We ran r2SCAN meta-GGA on SrAg4Al9 in I4/mcm and found that its N_4d(E$_{F}$) of Sr in states/(eV·Sr atom) is 0.35, its N_4d(E$_{F}$) of Ag in states/(eV·Ag atom) is 0.096 and its N_3p(E$_{F}$) of Al in states/(eV·Al atom) is 0.26.
We ran r2SCAN meta-GGA on Ge$_{2}$IrMg$_{4}$Pd in P$\bar{6}$m2, #187 and found that its N_5d(E$_{F}$) of Ir in states/(eV·Ir atom) is 0.24, its N_4d(E$_{F}$) of Pd in states/(eV·Pd atom) is 0.11, its N_4s(E$_{F}$) of Ge in states/(eV·Ge atom) is 0.034 and its N_4p(E$_{F}$) of Ge in states/(eV·Ge atom) is 0.27.
When Ag3TiS4 in P-43m is calculated with r²SCAN+rVV10, the N_4d(E$_{F}$) of Ag in states/(eV·Ag atom) is 0.40, the N_3d(E$_{F}$) of Ti in states/(eV·Ti atom) is 0.058 and the N_3p(E$_{F}$) of S in states/(eV·S atom) is 0.73.
When Ge$_{2}$Ru$_{2}$Tm in I4/mmm, #139 is calculated with r2SCAN meta-GGA, the N_5d(E$_{F}$) of Tm in states/(eV·Tm atom) is 0.47, the N_4d(E$_{F}$) of Ru in states/(eV·Ru atom) is 0.58, the N_4s(E$_{F}$) of Ge in states/(eV·Ge atom) is 0.031 and the N_4p(E$_{F}$) of Ge in states/(eV·Ge atom) is 0.15.
When HfIn$_{3}$Pt$_{12}$ in P4/mmm, #123 is calculated with r2SCAN meta-GGA, the N_5d(E$_{F}$) of Hf in states/(eV·Hf atom) is 0.18, the N_5d(E$_{F}$) of Pt in states/(eV·Pt atom) is 0.75, the N_5s(E$_{F}$) of In in states/(eV·In atom) is 0.11 and the N_5p(E$_{F}$) of In in states/(eV·In atom) is 0.097.
When In$_{4}$Mg$_{5}$Zn$_{2}$ in Pbam, #55 is calculated with r2SCAN meta-GGA, the N_3d(E$_{F}$) of Zn in states/(eV·Zn atom) is 0.007, the N_5s(E$_{F}$) of In in states/(eV·In atom) is 0.11 and the N_5p(E$_{F}$) of In in states/(eV·In atom) is 0.44.
We ran r2SCAN meta-GGA on CaNiPdAl5 in Imm2 and found that its N_3d(E$_{F}$) of Ca in states/(eV·Ca atom) is 0.26, its N_3d(E$_{F}$) of Ni in states/(eV·Ni atom) is 0.31, its N_4d(E$_{F}$) of Pd in states/(eV·Pd atom) is 0.14 and its N_3p(E$_{F}$) of Al in states/(eV·Al atom) is 0.27.
We ran r2SCAN meta-GGA on AsLa$_{5}$Sn$_{3}$ in P6$_{3}$/mcm, #193 and found that its N_5d(E$_{F}$) of La in states/(eV·La atom) is 0.17, its N_4f(E$_{F}$) of La in states/(eV·La atom) is 0.011, its N_5s(E$_{F}$) of Sn in states/(eV·Sn atom) is 0.003, its N_5p(E$_{F}$) of Sn in states/(eV·Sn atom) is 0.053, its N_4s(E$_{F}$) of As in states/(eV·As atom) is 0.001 and its N_4p(E$_{F}$) of As in states/(eV·As atom) is 0.026.